| compound | space group | functional | enthalpy of formation [eV atom⁻¹] |
|---|---|---|---|
| intermetallic SrPdIn4 | Cmcm, #63 | DFT-HSE06 | -0.56 |